{"compound": "ScIrCuSi₂", "space_group": "I4̄m2", "method": "r²SCAN", "plasma frequency [eV]": 4.50, "square root of the mean-square Fermi velocity [×10⁵ m/s]": 4.49, "resistivity–mean free path product (ρλ) [×10⁻¹⁶ Ω m²]": 12.0, "lowest plasma frequency ωp [eV]": 3.96, "largest intraband plasma frequency [eV]": 5.42, "product of resistivity and electron mean free path along the most favourable axis [×10⁻¹⁶ Ω m²]": 8.29}
{"compound": "Ti₄Co₇Ge₆", "space_group": "Im3̄m", "method": "r²SCAN", "plasma frequency [eV]": 1.22, "square root of the mean-square Fermi velocity [×10⁵ m/s]": 1.16, "resistivity–mean free path product (ρλ) [×10⁻¹⁶ Ω m²]": 41.5, "degree of transport spin polarisation [%]": 93}
{"compound": "Yb₂Cr₂C₃", "space_group": "C2/m", "method": "r²SCAN", "plasma frequency [eV]": 1.85, "square root of the mean-square Fermi velocity [×10⁵ m/s]": 1.89, "resistivity–mean free path product (ρλ) [×10⁻¹⁶ Ω m²]": 29.3, "lowest plasma frequency ωp [eV]": 0.99, "largest intraband plasma frequency [eV]": 2.82, "product of resistivity and electron mean free path along the most favourable axis [×10⁻¹⁶ Ω m²]": 13.3}
{"compound": "Ti5Rh4In", "space_group": "P4/mmm", "method": "r²SCAN", "plasma frequency [eV]": 3.23, "square root of the mean-square Fermi velocity [×10⁵ m/s]": 2.72, "resistivity–mean free path product (ρλ) [×10⁻¹⁶ Ω m²]": 14.9, "lowest plasma frequency ωp [eV]": 1.62, "largest intraband plasma frequency [eV]": 3.78, "product of resistivity and electron mean free path along the most favourable axis [×10⁻¹⁶ Ω m²]": 11.2}
{"compound": "ScAu", "space_group": "Pnma", "method": "r²SCAN", "plasma frequency [eV]": 2.88, "square root of the mean-square Fermi velocity [×10⁵ m/s]": 2.61, "resistivity–mean free path product (ρλ) [×10⁻¹⁶ Ω m²]": 17.4, "lowest plasma frequency ωp [eV]": 2.37, "largest intraband plasma frequency [eV]": 3.26, "product of resistivity and electron mean free path along the most favourable axis [×10⁻¹⁶ Ω m²]": 15.2}
{"compound": "LaRh2In5", "space_group": "Immm", "method": "r²SCAN", "plasma frequency [eV]": 4.19, "square root of the mean-square Fermi velocity [×10⁵ m/s]": 5.82, "resistivity–mean free path product (ρλ) [×10⁻¹⁶ Ω m²]": 17.5, "lowest plasma frequency ωp [eV]": 3.46, "largest intraband plasma frequency [eV]": 4.60, "product of resistivity and electron mean free path along the most favourable axis [×10⁻¹⁶ Ω m²]": 14.9}
{"compound": "Sc₃Ni₄Sn₂Si₂", "space_group": "Immm", "method": "r²SCAN", "plasma frequency [eV]": 2.62, "square root of the mean-square Fermi velocity [×10⁵ m/s]": 3.07, "resistivity–mean free path product (ρλ) [×10⁻¹⁶ Ω m²]": 24.2, "lowest plasma frequency ωp [eV]": 2.21, "largest intraband plasma frequency [eV]": 3.25, "product of resistivity and electron mean free path along the most favourable axis [×10⁻¹⁶ Ω m²]": 17.0}
{"compound": "Y2CuAu3Al4", "space_group": "P-4m2", "method": "r²SCAN", "plasma frequency [eV]": 5.36, "square root of the mean-square Fermi velocity [×10⁵ m/s]": 6.97, "resistivity–mean free path product (ρλ) [×10⁻¹⁶ Ω m²]": 12.4, "lowest plasma frequency ωp [eV]": 4.37, "largest intraband plasma frequency [eV]": 5.80, "product of resistivity and electron mean free path along the most favourable axis [×10⁻¹⁶ Ω m²]": 10.6}
{"compound": "Hf₂RhAs", "space_group": "P2₁/m", "method": "r²SCAN", "plasma frequency [eV]": 3.55, "square root of the mean-square Fermi velocity [×10⁵ m/s]": 3.85, "resistivity–mean free path product (ρλ) [×10⁻¹⁶ Ω m²]": 16.8, "lowest plasma frequency ωp [eV]": 3.05, "largest intraband plasma frequency [eV]": 4.11, "product of resistivity and electron mean free path along the most favourable axis [×10⁻¹⁶ Ω m²]": 14.2}
{"compound": "Ba₂PdAuAl₄", "space_group": "Amm2", "method": "r²SCAN", "plasma frequency [eV]": 3.77, "square root of the mean-square Fermi velocity [×10⁵ m/s]": 5.23, "resistivity–mean free path product (ρλ) [×10⁻¹⁶ Ω m²]": 19.3, "lowest plasma frequency ωp [eV]": 2.84, "largest intraband plasma frequency [eV]": 4.38, "product of resistivity and electron mean free path along the most favourable axis [×10⁻¹⁶ Ω m²]": 14.7}
{"compound": "SrCa₂Ge₄", "space_group": "Immm", "method": "r²SCAN", "plasma frequency [eV]": 3.63, "square root of the mean-square Fermi velocity [×10⁵ m/s]": 5.90, "resistivity–mean free path product (ρλ) [×10⁻¹⁶ Ω m²]": 23.3, "lowest plasma frequency ωp [eV]": 2.48, "largest intraband plasma frequency [eV]": 4.90, "product of resistivity and electron mean free path along the most favourable axis [×10⁻¹⁶ Ω m²]": 13.9}
{"compound": "Ti₂ZnGe₃", "space_group": "Amm2", "method": "r²SCAN", "plasma frequency [eV]": 4.06, "square root of the mean-square Fermi velocity [×10⁵ m/s]": 4.59, "resistivity–mean free path product (ρλ) [×10⁻¹⁶ Ω m²]": 14.9, "lowest plasma frequency ωp [eV]": 3.23, "largest intraband plasma frequency [eV]": 4.58, "product of resistivity and electron mean free path along the most favourable axis [×10⁻¹⁶ Ω m²]": 12.6}
{"compound": "V₂CoPd₉", "space_group": "P4/mmm", "method": "r²SCAN", "plasma frequency [eV]": 3.35, "square root of the mean-square Fermi velocity [×10⁵ m/s]": 2.51, "resistivity–mean free path product (ρλ) [×10⁻¹⁶ Ω m²]": 12.2, "lowest plasma frequency ωp [eV]": 2.02, "largest intraband plasma frequency [eV]": 3.84, "product of resistivity and electron mean free path along the most favourable axis [×10⁻¹⁶ Ω m²]": 9.44}
{"compound": "Mg₄Ru", "space_group": "I4/m", "method": "r²SCAN", "plasma frequency [eV]": 3.93, "square root of the mean-square Fermi velocity [×10⁵ m/s]": 5.12, "resistivity–mean free path product (ρλ) [×10⁻¹⁶ Ω m²]": 16.9, "lowest plasma frequency ωp [eV]": 3.57, "largest intraband plasma frequency [eV]": 4.10, "product of resistivity and electron mean free path along the most favourable axis [×10⁻¹⁶ Ω m²]": 15.7}
{"compound": "RhCu₂Au", "space_group": "P4/mmm", "method": "r²SCAN", "plasma frequency [eV]": 4.21, "square root of the mean-square Fermi velocity [×10⁵ m/s]": 3.30, "resistivity–mean free path product (ρλ) [×10⁻¹⁶ Ω m²]": 11.3, "lowest plasma frequency ωp [eV]": 4.18, "largest intraband plasma frequency [eV]": 4.26, "product of resistivity and electron mean free path along the most favourable axis [×10⁻¹⁶ Ω m²]": 10.6}
{"compound": "Sc₂TiNi₄Si₄", "space_group": "Immm", "method": "r²SCAN", "plasma frequency [eV]": 2.45, "square root of the mean-square Fermi velocity [×10⁵ m/s]": 2.39, "resistivity–mean free path product (ρλ) [×10⁻¹⁶ Ω m²]": 22.7, "lowest plasma frequency ωp [eV]": 2.08, "largest intraband plasma frequency [eV]": 3.00, "product of resistivity and electron mean free path along the most favourable axis [×10⁻¹⁶ Ω m²]": 17.6}